Compound & Symmetry & Case & Method & Remark & Result & measured \\
\hline
AlIn$_2$N$_3$ & Cm, #8 & neutral N-site vacancy (site 4 of 6), 24-atom supercell, elemental reference states & PBEsol & - & defect formation energy 1.33 eV & - \\
Ta$_6$C$_2$N & P312, #149 & B replacing C (site 1 of 2), on 1 of 6 sublattice sites & r2SCAN & - & substitution energy 0.76 eV & - \\
LiAuSn2 & P-3m1 & Cd substituting for Li, 1 in 9 & r2SCAN & - & substitution energy 0.81 eV & - \\
zinc-blende AlAs & F-43m & (110) surface, 8.1 Å film & PBEsol+D3(BJ) & - & calculated band gap 1.14 eV & bulk AlAs (F-43m): band gap 2.16 eV (298 K) \\
PdPtW & Imm2, #44 & - & EAM (force field) & without LO-TO splitting & top optical phonon 169 cm-1 & - \\
VMnC$_2$ & P$\bar{6}$m2, #187 & neutral vanadium-site vacancy, simulation box of 36 atoms & PBEsol & - & density of states within about 0.4 eV of the Fermi level 0.408 states/eV per atom & - \\
columbium carbide (NbC) & P6$_3$/mmc, #194 & (11$\bar{2}$0) face, slab thickness = 7.8 Å & PET-OMAD-S (machine-learned potential) & - & surface energy 3.12 J/m2 & NbC (Fm-3m): mean surface energy 2.35 J/m² \\
Mg$_4$OF$_6$ & P4$_2$/nmc, #137 & - & LDA & doubtful & hole mass (harmonic mean over directions) 5.589 m_e & - \\
Al$_6$P$_5$As & Pm, #6 & - & PBEsol & - & calculated widest gap near the Fermi level 1.257 eV; calculated gap between filled and empty levels 1.257 eV & - \\
BiSbSeTe$_2$ & R3m, #160 & two-dimensional (2D) nanosheet, 1L & RPBE+D3 & - & electron affinity 4.31 eV & - \\
Sn$_2$CuAuNi$_4$ & R$\bar{3}$m, #166 & neutral Ni-on-Sn antisite defect, 32-atom supercell, elemental reference states & WC & doubtful: it includes the strain energy of another functional's geometry & defect formation energy 1.33 eV & - \\
SiSn & Pmm2, #25 & - & PET-OMat-S (machine-learned potential) & - & energy of formation 0.16 eV/atom & - \\
Ge$_3$Sn & P$\bar{3}$m1, #164 & - & PBE+D3(BJ) & doubtful: it includes the strain energy of another functional's geometry & energy of formation 0.06 eV/atom & - \\
SnO & Pmn21 & - & SCAN & - & calculated smallest direct gap 2.311 eV & SnO (P4/nmm): smallest direct gap 2.5 eV \\
Nb$_4$P$_4$Se$_3$S & C2, #5 & - & PET-MAD-S 1.6 (machine-learned potential) & - & transverse speed of sound in a polycrystal 3.291 km/s; elastic Debye temperature 423.0 K & - \\
WMoS$_2$Se$_2$ & P3m1, #156 & Te replacing Se (next to 3 Mo), on 1 of 8 sublattice sites & PBE+D3(BJ) & - & substitution energy 0.79 eV & - \\